{"formula": "Al(100) [Fm-3m] on top of Rb2HgO2(001) [I4/mmm], fit 2", "xc": "r2SCAN+rVV10", "remark": "this method failed a lab check: work of separation", "work of separation [J/m^2]": 0.246}
{"formula": "Tc3Ru/a-HfO2 stack", "xc": "r²SCAN", "remark": "a learned potential made the glass", "work function of the separated electrode [eV]": 4.27, "work of separation with slabs frozen at the interface geometry [J/m^2]": 2.52}
{"formula": "vertical WSe2/Bi2Te3 heterostructure of monolayers", "xc": "r2SCAN+rVV10 with HSE06 band edges", "Ec(WSe2) - Ec(Bi2Te3) [eV]": 1.46}
{"formula": "W(110) [Im-3m] on K2O(110) [Fm-3m], fit 2", "xc": "r2SCAN+rVV10 with HSE06 band edges", "remark": "this method failed a lab check: a barrier's change between two metals on one substrate", "n-SBH [eV]": 0.0564, "p-SBH [eV]": 3.16}